DFT results

1. Mg3Sb2P4 in P-43m, neutral Mg vacancy, 36-atom cell: r2SCAN average displacement of first-nearest-neighbor atoms away from the defect site 0.392 Å, maximum change in position of a host atom 0.921 Å
2. Ga4PAs3 in Pmm2, neutral As-on-P antisite, 32-atom cell: PBEsol average displacement of first-nearest-neighbor atoms away from the defect site 0.068 Å, maximum change in position of a host atom 0.069 Å
3. Na2Cd3S4 in P-43m, neutral Na vacancy (site 2 of 2), 36-atom cell: PBEsol average displacement of first-nearest-neighbor atoms away from the defect site -0.118 Å, maximum change in position of a host atom 0.118 Å
4. In₄P₃As in No. 38, neutral missing phosphorus atom (v_P) (site 1 of 2), 32-atom cell: PBEsol average displacement of first-nearest-neighbor atoms away from the defect site -0.183 Å, maximum change in position of a host atom 0.737 Å
5. TiSiO4 in F-43m, neutral Ti vacancy, 24-atom cell: PBEsol average displacement of first-nearest-neighbor atoms away from the defect site 0.131 Å, maximum change in position of a host atom 0.727 Å
6. GeSi2N4 in Pm, neutral Si vacancy (site 1 of 4), 28-atom cell: PBE average displacement of first-nearest-neighbor atoms away from the defect site 0.146 Å, maximum change in position of a host atom 0.204 Å
7. Cu₂Cd₃Sn₃O₈ in No. 5, neutral missing tin atom (v_Sn) (site 1 of 2), 32-atom cell: r2SCAN average displacement of first-nearest-neighbor atoms away from the defect site 0.324 Å, maximum change in position of a host atom 1.748 Å
8. SnGe7 in P-43m, neutral Ge vacancy (next to 4 Ge), 32-atom cell: PBE average displacement of first-nearest-neighbor atoms away from the defect site -0.338 Å, maximum change in position of a host atom 0.438 Å